First-principles data

According to r2SCAN meta-GGA, one impact of a neutral 15 eV Ar atom on rearranged form of amorphous SiO2 with F (incident along the normal, aimed at a point 0.1 Å from the highest Si atom, on a line that passes 0.89 Å from F 0.8 Å above the top and 0.10 Å from Si 0.4 Å below the top, slab at 0 K, at the moment of the greatest force on the projectile) (remark: not checked against measurements; one trajectory, not a mean; a learned potential made the glass) has a relative potential energy (reference: substrate at rest, projectile far from the surface) of 4.57 eV.
At the HSE06 on r²SCAN geometries level, an O atom (bonded to 4 In; 3.71 Å from the defect) at interstitial H (charge +1; as a hydroxyl; nearest metals In at 2.7 Å, In at 2.8 Å, In at 3.1 Å, In at 3.2 Å and In at 3.2 Å) in amorphous In₂O₃ (remark: such values missed their lab check; a learned potential made the glass; includes a lasting rearrangement of the glass) shows a ¹⁷O quadrupole coupling C_Q (eQV_zz/h) of -2.36 MHz.
According to HSE06 hybrid DFT, S on Si's site next to a vacancy of Si in diamond cubic Si (Fd-3m) (charge +1, spin 1/2, about Cs symmetry, nucleus: Si with 4 Si at 2.35 to 2.36 Å, 5.92 Å from the atom with the most spin, mean of 2 alike) (remark: the isotropic part lacks core polarization) has a smallest-magnitude principal value of the ²⁹Si hyperfine tensor of -8.91 MHz, a ²⁹Si A-tensor principal component of second-largest magnitude of -9.32 MHz and a largest-magnitude principal value of the ²⁹Si hyperfine tensor of -15.1 MHz.
According to r²SCAN+rVV10, imidazole adsorbed on hydroxylated monoclinic HfO2(-111), with 2.3 terminal OH and 2.3 bridging OH per nm² (adsorbed without dissociation, 0.76/nm²) (remark: not checked against measurements) has a ΔE_ads (negative means binding) of -1.67 eV.
At the r²SCAN+rVV10//rev-vdW-DF2 level, the dissociation of adsorbed CH₃O into adsorbed HCHO and H on Ni(111) (remark: not checked against measurements) shows a reaction energy at infinite separation of the adsorbed species of 0.39 eV.
According to HSE06 on r²SCAN geometries, an O atom (bonded to 3 In and 1 Zn at 1.98 to 2.41 Å) in a-InGaZnO₄ (cooling rate 270 K/ps) (quenched structure 6, no defects) (remark: such values missed their lab check; a learned potential made the glass) has a ¹⁷O quadrupole coupling C_Q (eQV_zz/h) of -2.60 MHz.
At the PBEsol with a finer k-mesh on r²SCAN+rVV10 geometries level, a short-circuited metal-insulator-metal stack of hexagonal wurtzite AlN(0001) with SrO-terminated SrIrO₃(001) on both sides (ferroelectric thickness 8 cation layers, mismatch strain applied to the cubic perovskite SrIrO₃, abrupt junctions, one domain) (remark: the same calculation in r2SCAN+rVV10 missed its lab check; an electrode reconstructed; carriers spilled into the film in r2SCAN+rVV10, so barriers and fields reflect a pinned band edge, not the interface; includes any change in the interface's bonding) shows a change in electron barrier height on polarisation reversal (pointing away from the electrode minus towards it) of 2.74 eV.
At the r²SCAN+rVV10//rev-vdW-DF2 level, the reaction 5 Al(C2H5)3(g) + 2 Ni(CH2CHCH2)2(g) → Ni2Al3(s) + 2 Al(CH2CHCH2)(C2H5)2(g) + 11 C2H4(g) + 3 C2H2(g) + 15/2 H2(g) (remark: this method missed its lab check, putting depositions too far uphill) shows a reaction energy from total electronic energies of 13.39 eV, a Gibbs free energy change at 200 °C for gaseous reactants and products each at 1 bar of 1.08 eV, a Gibbs free energy change at 300 °C for gaseous reactants and products each at 1 bar of -1.05 eV and a Gibbs free energy change at 400 °C for gaseous reactants and products each at 1 bar of -3.18 eV.
According to ωB97M-V/SMD//B3LYP-D4 with 12 explicit outer waters, the replacement of H₂O in [CrF₃(H₂O)₃] by F⁻ to form [CrF₄(H₂O)₂]⁻ in aqueous solution (remark: this method missed its lab check; the method's mean absolute error on like measurements is 1.8 log units) has a lg K for complex formation at 25 °C of 1.8 and a standard molar Gibbs energy of reaction at 25 °C of -10.5 kJ/mol.
According to r²SCAN+rVV10, HfBr₄/θ-TaN(0001), bare Ta termination (adsorbed without dissociation, 1.12/nm²) (remark: partly dissociated, with a bond stretched by over 18%; the surface is metastable, as it has a lower form; at best metastable, as a reacted form is lower in r2SCAN+rVV10) has a Bader charge on the adsorbate (net, positive for electron loss) of -1.38 e and an adsorbate-induced work function change of -1.00 eV.
At the r2SCAN meta-GGA level, interstitial H (Hᵢ) in W (Pm3̄n, No. 223) (lowest-energy site, H coordinated by 4 W) (remark: rough, from a coarse k-mesh) shows a relaxation volume ΔV_rel of 2.2 Å³.
At the B2GP-PLYP-D3(BJ)//ωB97X-D3(BJ) level, the gas-phase ion-pair formation e⁻ + MoMeF5 → MoF5⁻ + CH3⁺ + e⁻ (remark: not checked against measurements) shows a thermochemical threshold E_th(0 K) of 7.58 eV.
According to r²SCAN+rVV10, P21/c ZrO₂ (coherent with the (001) plane of the polar phase at +1% biaxial strain, in its own most stable orientation) has a volumetric mass density of 5.813 g/cm3 and an effective frequency of the polar lattice vibrations of 339 cm-1.
According to r2SCAN meta-GGA, a Zn atom (neighbours O at 1.97, 2.11, 2.21 and 2.41 Å; H at 1.62 Å; nearest metal Zn at 2.70 Å; 1.62 Å from the defect) at interstitial H (charge -1; as H on metal; nearest metals Zn at 1.6 Å, In at 2.1 Å, Zn at 2.6 Å, Zn at 3.2 Å and Zn at 3.2 Å) in amorphous In-Zn-O with In:Zn = 1:5 (remark: such values missed their lab check; a learned potential made the glass; usually not the lowest form at this charge) has a zinc-67 quadrupolar coupling C_Q of -29.8 MHz and a quadrupolar asymmetry of 0.12.
According to harmonic transition-state theory on RPBE//rev-vdW-DF2, the reaction CHOH* → CH* + OH* on Si-terminated NiSi2(111) has a log10(k_1/s⁻¹), forward step, T = 200 °C of 4.7, a log10(k_1/s⁻¹), forward step, T = 300 °C of 6.1, a log10(k_1/s⁻¹), forward step, T = 400 °C of 7.0 and a log10 of the site-normalized backward rate constant in s⁻¹ at unit coverages, 300 °C of -5.4.
At the TASK on r²SCAN+rVV10 geometries level, the Al(111)/w-AlN(0001)/Al(111) capacitor in short circuit (10-cation-layer film, fcc Al electrodes strained to the film's lattice, monodomain, sharp interfaces) (remark: the same calculation in HSE06 missed its lab check; an electrode reconstructed) shows an electron Schottky barrier height with polarization pointing away from the interface of 2.98 eV, an electron Schottky barrier height with polarization pointing toward the interface of 3.12 eV, a Φ_p (P pointing away from the interface) of 3.03 eV and a hole barrier Φ_h at the interface with positive bound polarization charge of 2.89 eV.
According to PBE0-D3(BJ)//ωB97X-D3(BJ), dissociative electron capture by gaseous InBr₃(CO) to give InBr₂(CO) + Br⁻ (remark: not checked against measurements) has a thermochemical threshold E_th(0 K) of -0.03 eV.
At the RPBE//rev-vdW-DF2 level, the reaction SiH2I* → SiH2* + I* on Mo(110) (remark: not checked against measurements) shows a reaction energy at infinite separation of the adsorbed species of -1.20 eV.
At the r²SCAN+rVV10 level, the band of the rock of CH2 bonded to C and N (mixed with the rock of CH3 bonded to C; rock of CH3 bonded to N; the higher in wavenumber of 2 such; 2 modes per cell) at the reacting site after the step Ge-H* + Hf(NEtMe)4 → Ge-Hf(NEtMe)3* + HNEtMe on 2×1-reconstructed (100) face of germanium with one hydrogen atom chemisorbed on every dimer atom (simulation cell of 1.3 nm²) (remark: the product may have lower forms) shows a relative weight of the specified vibration in the band of 31 %.
At the ωB97M-V//ωB97X-D3(BJ) level, the gas-phase DI channel e⁻ + GeF₂Br₂ → 2e⁻ + GeF₂Br⁺ + Br (remark: not checked against measurements) shows a thermochemical threshold E_th(0 K) of 12.36 eV.
At the B2GP-PLYP-D3(BJ)//ωB97X-D3(BJ) level, the gas-phase dissociative ionization e⁻ + Sn(nBu)Cl3 → SnCl3⁺ + nBu + 2 e⁻ (remark: not checked against measurements) shows a thermochemical threshold E_th(0 K) of 11.54 eV.
At the LAK on r²SCAN geometries level, an O atom (bonded to 1 In, 1 Ga and 2 Zn; 3.71 Å from the defect) at interstitial H (charge +1; as a hydroxyl; nearest metals Zn at 2.4 Å, Zn at 2.5 Å, Zn at 2.7 Å, Ga at 2.9 Å and In at 2.9 Å) in amorphous 1:3:6 indium-gallium-zinc oxide (remark: such values missed their lab check; a learned potential made the glass) shows a ¹⁷O quadrupole coupling C_Q (eQV_zz/h) of 2.36 MHz.
At the ωB97X-D3(BJ) level, gaseous PCl3⁺ (doublet, cation of: phosphorus trichloride) shows a zero-point vibrational energy (ZPVE) of 0.158 eV.
At the r²SCAN+rVV10 level, SiMe3(NEt2) adsorbed on diamond(100)-(2×1), with one H on each dimer atom (adsorbed without dissociation, 0.99/nm²) shows a Bader charge on the adsorbate (net, positive for electron loss) of -0.01 e and an adsorption-induced vacuum level shift of -0.05 eV.